Computed values

We ran r2SCAN on RhNiAl2(110) surface (P4/mmm) (4.1 Å thick film) and found that its average nearest-neighbor distance ⟨dNN⟩ is 2.471 Å, its slab thickness d between the centres of the outermost atoms is 2.139 Å and its minimum atomic pair distance r_min is 2.447 Å. We ran r2SCAN on AlB2-type hafnium diboride(11-20) surface (7.8 Å thick film) and found that its average nearest-neighbor distance ⟨dNN⟩ is 2.004 Å, its slab thickness d between the centres of the outermost atoms is 6.413 Å and its minimum atomic pair distance r_min is 1.739 Å. When the (001) surface of Ni3Al4 (C2/m) (13.7 Å film) is calculated with PBE, the average nearest-neighbor distance ⟨dNN⟩ is 2.401 Å, the slab thickness d between the centres of the outermost atoms is 12.04 Å and the minimum atomic pair distance r_min is 2.354 Å. When a (001)-oriented film of Ta2VC3 (approximately 14 Å thick, {110} in cubic notation, with hafnium replacing the outermost tantalum) is calculated with PBE, the average nearest-neighbor distance ⟨dNN⟩ is 2.144 Å, the thickness excluding van der Waals radii is 12.40 Å and the nearest-neighbour distance from a substitution site to the rest of the slab is 2.167 Å. We ran PBE on a (111)-oriented film of cobalt (≈10 Å thick, Co → Cu substitution at the outermost Co sites) and found that its average nearest-neighbor distance ⟨dNN⟩ is 2.443 Å, its thickness excluding van der Waals radii is 8.343 Å and its nearest-neighbour distance from a substitution site to the rest of the slab is 2.570 Å. When dizirconium silicide(101) surface (I4/mcm) (4.1 Å thick film) is calculated with PBEsol, the average nearest-neighbor distance ⟨dNN⟩ is 2.679 Å, the slab thickness d between the centres of the outermost atoms is 2.579 Å and the minimum atomic pair distance r_min is 2.561 Å. When Ni3Fe(100) surface (I4/mmm) (7.1 Å thick film) is calculated with PBE, the average nearest-neighbor distance ⟨dNN⟩ is 2.447 Å, the slab thickness d between the centres of the outermost atoms is 5.224 Å and the minimum atomic pair distance r_min is 2.439 Å. We ran PBEsol on TaNbAsP(010) surface (Imm2) (3.4 Å thick film) and found that its average nearest-neighbor distance ⟨dNN⟩ is 2.439 Å, its slab thickness d between the centres of the outermost atoms is 4.849 Å and its minimum atomic pair distance r_min is 2.406 Å.